Calculated properties

| Compound | Space group | Case | Theory | Remark | Result | measured |
|---|---|---|---|---|---|---|
| HgP2 | P4_32_12 | - | PBEsol | doubtful | direction-averaged hole mass mh (harmonic mean) 0.324 m₀ | - |
| HfSi5N8 | Pm | +3.6% biaxial strain in the (001) plane | PBEsol | - | direction-averaged hole mass mh (harmonic mean) 1.093 m₀; E_strained − E_unstrained 31.02 meV/atom; mean biaxial stress (tension positive) 11.83 GPa | - |
| InGaO3 | R32 | -1.5% biaxial strain in the (11-20) plane | optB88-vdW | doubtful | direction-averaged hole mass mh (harmonic mean) 1.293 m₀ | - |
| Ba2ZrSnO6 | C2/m | on the lattice of Pb2ZrSnO6 | PBEsol | doubtful | direction-averaged hole mass mh (harmonic mean) 1.148 m₀ | - |
| Pb2CaI6 | P3m1 | -0.75% biaxial strain in the (0001) plane | PBE+D3(BJ) | - | direction-averaged hole mass mh (harmonic mean) 0.918 m₀; E_strained − E_unstrained 0.441 meV/atom; mean biaxial stress (tension positive) -0.218 GPa | - |
| BVO4 | I-4 | +1.6% uniaxial strain along [110] | PBEsol | - | direction-averaged hole mass mh (harmonic mean) 2.123 m₀; E_strained − E_unstrained -0.038 meV/atom; uniaxial stress σ (positive in tension) 0.490 GPa | - |
| In4Ga4SSe7 | P3m1 | +0.75% biaxial strain in the (0001) plane | r²SCAN+D3(BJ) | - | direction-averaged hole mass mh (harmonic mean) 0.391 m₀; E_strained − E_unstrained 0.879 meV/atom; mean biaxial stress (tension positive) 0.753 GPa | - |
| GaAl3N4 | Cm | - | PBEsol | - | direction-averaged hole mass mh (harmonic mean) 0.687 m₀ | - |
| Pb3ZrTi2O9 | P4mm | +1.6% uniaxial strain along [001] | PBE | - | direction-averaged hole mass mh (harmonic mean) 0.648 m₀; E_strained − E_unstrained 0.214 meV/atom; uniaxial stress σ (positive in tension) 0.295 GPa | - |
| MgNi2O3 | P-3m1 | - | r2SCAN | - | direction-averaged hole mass mh (harmonic mean) 1.307 m₀; maximum local spin moment 1.666 Bohr magnetons | - |
| ScGe2SbS5 | P3m1 | - | LDA | - | direction-averaged hole mass mh (harmonic mean) 1.217 m₀ | - |
| wurtzite zinc selenide | - | -1.5% biaxial strain in the (0001) plane | WC | - | direction-averaged hole mass mh (harmonic mean) 0.235 m₀ | unstrained ZnSe (zincblende, F-43m): hole mass 0.6 m_e |